First-principles data

trirutile Ta2VO6, Mo-on-Ta substitution (Mo_Ta), 1 in 8
functional: r2SCAN+rVV10
remark: not the ground state
total magnetic moment per cell: 11 Bohr magnetons
maximum local spin moment: 2.076 Bohr magnetons

Cu2HgSnTe4 in I-42m, Bi substituting for Sn, 1 in 4
functional: DFT (r2SCAN)
remark: doubtful
total magnetic moment per cell: 0.216 Bohr magnetons
maximum local spin moment: 0.019 Bohr magnetons